| compound | space group | method | result |
|---|---|---|---|
| Ca3Mg4Au4 | Immm, No. 71 | r2SCAN meta-GGA | mean atoms-in-molecules (AIM) charge on Ca 1.40 e; mean atoms-in-molecules (AIM) charge on Mg 1.43 e; mean atoms-in-molecules (AIM) charge on Au -2.48 e |
| Sc4RuCu2Al | R-3m | r2SCAN meta-GGA | mean atoms-in-molecules (AIM) charge on Sc 1.45 e; mean atoms-in-molecules (AIM) charge on Ru -2.20 e; mean atoms-in-molecules (AIM) charge on Cu -1.22 e; mean atoms-in-molecules (AIM) charge on Al -1.17 e |
| CrPaAsO6 | P-31c, No. 163 | r2SCAN+U | mean atoms-in-molecules (AIM) charge on Cr 1.84 e; mean atoms-in-molecules (AIM) charge on Pa 2.93 e; mean atoms-in-molecules (AIM) charge on As 2.20 e; mean atoms-in-molecules (AIM) charge on O -1.16 e |
| Ca4Mn3O3(BO3)3(CO3) | P63, No. 173 | r2SCAN+U | mean atoms-in-molecules (AIM) charge on Ca 1.64 e; mean atoms-in-molecules (AIM) charge on Mn 1.84 e; mean atoms-in-molecules (AIM) charge on B 2.41 e; mean atoms-in-molecules (AIM) charge on C 2.33 e; mean atoms-in-molecules (AIM) charge on O -1.44 e |